r²SCAN+rVV10 predicts that the reaction Pb* + 2 F* + 2 HBr(g) → Pb vacancy + PbBr2(g) + 2 HF(g) at a top Pb atom (originally bonded to 7 F) on β-PbF2(111) (1.35 nm² cell) (remark: this method missed its lab check on which materials etch; may include a rearrangement of the surface; the vacancy's form may be peculiar to r2SCAN+rVV10) has an overall reaction energy, normalized per atom removed of 1.62 eV.
HISS predicts that a regular Si-O bond adjacent to the SiO2/Si(001) interface (0.7 Å into the amorphous SiO2 from interface 1, total charge 0, reaction: Si-O + NH3 → Si-NH2 + H-O) (remark: one path at one site in one model; the bonds that change differ from those named; not checked against measurements) has an energy barrier from the initial state to the transition state of 2.54 eV, an activation energy for the reverse reaction, E_a,r of 0.69 eV and an energy difference between final and initial states, E_f − E_i of 1.85 eV.
HSE06 on r²SCAN geometries predicts that an O atom (bonded to 2 In and 1 Ga; 3.35 Å from the defect) at interstitial H (charge -1; as a hydroxyl; nearest metals Ga at 2.3 Å, In at 2.7 Å, In at 2.8 Å, In at 2.9 Å and In at 3.1 Å) in amorphous In-Ga oxide (In:Ga = 3:1) (remark: such values missed their lab check; a learned potential made the glass; metals trap two of the electrons, and in HSE06 such forms are almost never as stable as charge +1; includes a lasting rearrangement of the glass) has an oxygen-17 quadrupolar coupling C_Q of 4.77 MHz.
PBEsol on rescaled r²SCAN geometries gives a free-standing 0.61 nm diameter [100] nanowire of RhSi (Pnma) (12 atoms per repeat, as Rh6Si6, 300 K, current along the wire) (remark: not checked against measurements; functionals differ widely on its moments) a ballistic Landauer conductance of 2.47 G₀, a ballistic conductance per unit area of 0.653 ×10¹⁵ S/m², a ballistic conductance per unit area normalised by its bulk value of 5.47 and a ratio of electrical conductivity to that of the bulk for a common constant relaxation time of 11.8.
r²SCAN ΔSCF on r²SCAN+rVV10 geometries gives an N atom (in C12H30HfN3; bonded to 2 C and Hf; one of 3 alike) of reacted Hf(NEt2)4 (split into C12H30HfN3 (on O) and C4H10N (on Mo)) on O-covered Mo(110) (0.50 ML, threefold sites, 2×1) (adsorbed at an areal density of 0.55/nm²) (remark: its lab check passed, but had no case like this; other products may be lower) a N 1s core-level binding energy relative to E_F (calibrated against one experimental peak) of 397.43 eV.
r²SCAN on r²SCAN+rVV10 geometries gives intact adsorbed SiH3 on Ru(0001) with 1 ML of H in fcc sites (adsorbed at an areal density of 0.99/nm²) (remark: a bond of the surface opens) a post-adsorption work function φ of 4.76 eV.
r²SCAN+rVV10 with HSE06 band edges gives Li on Sb's site in rhombohedral Sb2Te3 (R-3m) (with the pure elements as reservoirs) (remark: an unsure finite-size correction; not checked against measurements) a defect formation energy with E_F halfway between the VBM and CBM of -1.74 eV and an equilibrium charge state for a mid-gap Fermi level of -2 e.
ωB97X-D3(BJ) predicts that the reaction of Sn(CH3O)2Cl2 with CH3OH to form Sn(CH3O)3Cl and HCl in the gas phase has a newly formed Sn–O bond distance in product 1 of 1.93 angstrom, a MBO of the newly formed Sn–O bond in product 1 of 0.95, a Hirshfeld partial charge on the Sn atom of the first product of 0.75 e, a r_H–Cl (new bond in product 2) of 1.28 angstrom and a H–Cl Mayer bond order in the second product (new bond) of 0.99.
HSE06 ΔSCF on r²SCAN+rVV10 geometries gives an In atom (in CH3In; bonded to C, and to 2 Si of the surface) of reacted InMe3 (split into CH3In (on Si) and 2 × CH3 (on Si)) on (2×2) adatom and rest-atom reconstruction of bare Si(111) (adsorbed at an areal density of 0.65/nm²) (remark: its lab check passed, but had no case like this; the real surface's full reconstruction is left out; its calibration, in a metal, may not carry over; other products may be lower) an In 3d5/2 binding energy (referenced to the vacuum level of the adsorbate-free surface, calibrated to one measured line) of 448.58 eV.
r²SCAN predicts that a Mn_In center in zinc-blende indium phosphide (total magnetic moment 4 μB for q = 0 and 5 μB for q = -1) (remark: depends on the cell's size; such barriers missed their lab check, and real ones can be far lower) has a Marcus-theory energy barrier to electron capture, initial charge 0 of 2.09 eV and a Marcus barrier for hole capture in charge state -1 of 0.05 eV.
r²SCAN+rVV10 predicts that Y-substituted polar orthorhombic ZrO2 with Y on 12.5% of cation sites and 3.12% of the O sites vacant to compensate it (single-domain (001) epitaxial film at 0% in-plane biaxial strain, single Zr28Y4O62 SQS, 1 ∥ long axis, 3 ∥ polarization defined relative to the fluorite phase) (remark: a more distorted form of the stress-free polar phase is lower) has a clamped-ion term e33^(0) of 0.54 C/m², an e33 (internal-strain contribution) of -1.56 C/m² and a clamped-ion elastic modulus C33 of 413 GPa.
r²SCAN+rVV10 gives the etch step (*Ge)(*GeH)2Ge(CH3) + HCl(g) → (*Ge)(*GeH)GeCl(CH3) + *GeH2 (HCl breaking the Ge-Ge chain bond) on Ge(110), with one H on each top Ge atom (1.36 nm² cell) a r(Ge–Cl) (newly formed bond, product) of 2.31 angstrom and a r(Ge–H) (newly formed bond, product) of 1.62 angstrom.